Computed values

According to rev-vdW-DF2, an ordered monolayer of the phosphonic acid C11H25O3P (R-PO(OH)2 → RPO3H* + H*, R = undecyl, H* on a surface anion) on pristine (10-10) face of AlN (3.24 molecules/nm², 1 per cell) (remark: this kind of calculation missed its lab check; protons moved, so the layer isn't quite the equation's product) has a monolayer thickness (top atom of the uncoated surface to top atom of the molecules, excluding H) of 11.2 Å.
At the HSE06 level, a pair made of an O vacancy and a substitutional Ga impurity at the Hf site in ordered Hf0.5Zr0.5O2 [#7] (polar orthorhombic phase, Hf and Zr in alternate (001) planes, charge +2, spin 1/2, on the O site with 2 Hf and 1 Zr at a mean 2.11 Å, about C1 symmetry, nucleus: O with 2 Hf at 2.01 to 2.21 Å and 1 Zr at 2.15 Å, 2.7 Å from the atom with the most spin) shows a net p-electron spin within the atom's projector augmented-wave sphere of 0.033 electrons.